Computed values

crystal, case, method, remark, result
"free-standing ZrO2 slab (parent phase: monoclinic P21/c, orientation: (-111), cation layers: 5)", "double-sided HCl adsorption, 1 per side per 44 Å² cell", LDA on r²SCAN+rVV10 geometries, not checked against measurements, "surface formation energy (mean of both faces, relative to the crystal and free HCl at 0 K) 0.50 J/m2; relative energy (references: bulk monoclinic P21/c and free HCl, 0 K) 138.1 meV per cation; integral adsorption energy per HCl, starting from the uncovered film (negative for exothermic uptake) -2.202 eV"
a free-standing (100) film of 6 cation layers cut from monoclinic (P21/c) HfO2, with 2 HF taken up on each face per 27 Å² cell, PBEsol on r²SCAN+rVV10 geometries, not checked against measurements, "surface formation energy (mean of both faces, relative to the crystal and free HF at 0 K) -0.75 J/m2; relative energy (references: bulk monoclinic P21/c and free HF, 0 K) -212.9 meV per cation; integral adsorption energy per HF, starting from the uncovered film (negative for exothermic uptake) -2.180 eV"